Calculated properties

Formula & Symmetry & System & Theory & Remark & Result \\
\hline
gas-phase ligand exchange between SnH$_{3}$(CH$_{3}$) and BH$_{3}$ to form SnH$_{4}$ and BH$_{2}$CH$_{3}$ & - & - & transition-state theory with Eckart tunneling on CCSD(T)//ωB97X-D3(BJ) & not checked against measurements; its basis overbinds saddles with such heavy atoms, so the barrier is probably too low & log₁₀ of the second-order rate constant (cm³ molecule⁻¹ s⁻¹) in the infinite-pressure limit at 100 °C -19.2; log₁₀ of the second-order rate constant (cm³ molecule⁻¹ s⁻¹) in the infinite-pressure limit at 200 °C -17.9; log₁₀ of the second-order rate constant (cm³ molecule⁻¹ s⁻¹) in the infinite-pressure limit at 300 °C -17.0; log₁₀ of the second-order rate constant (cm³ molecule⁻¹ s⁻¹) in the infinite-pressure limit at 400 °C -16.4 \\
wurtzite aluminum nitride & - & Be$_\text{Al}$-Si$_\text{Al}$ complex, charge +1, spin 1/2, about Cs symmetry, nucleus: Al with 4 N at 1.89 to 1.90 Å, 2.84 Å from the atom with the most spin & HSE06 & - & aluminum-27 nuclear quadrupole coupling eQV_zz/h 1.28 MHz; quadrupole asymmetry parameter 0.09; Voronoi spin population of the atom -0.003 electrons; site-projected net spin of s character (PAW sphere) 0.001 electrons; site-projected net spin of p character (PAW sphere) -0.002 electrons; integrated d spin density inside the atomic PAW sphere -0.001 electrons \\
Cu & Fm-3m & cleavage through a sheet of S on Cu sites in the (111) plane, 6.03 S per nm² or 1 per 3 primitive cells of the plane, neutral cell, cut between atomic planes 2.06 Å apart & r²SCAN+rVV10 on r²SCAN geometries & not checked against measurements & W$_{sep}$(with S) − W$_{sep}$(pure) per S atom for rigid cleavage -1.47 eV; maximum traction under rigid separation (estimated at the r2SCAN peak-traction opening) 13.6 GPa; relative change in peak traction compared with the pure crystal, estimated at the r2SCAN peak opening -43.3 % \\
oxidation of the Si-Si bond in the silicon cluster model SiHF$_{2}$-SiH$_{3}$ by aqueous H$_{2}$O$_{2}$/HCl & - & alternative pathway (not the lowest found), one-step oxidation, +3 explicit H2O, 1 M etchant preassociated & ωB97M-V/SMD//B3LYP-D4 & this method missed its lab check & Gibbs free energy of activation ΔG‡ at 25 °C for the greatest climb from the reactants or any previously reached minimum 82.9 kJ/mol \\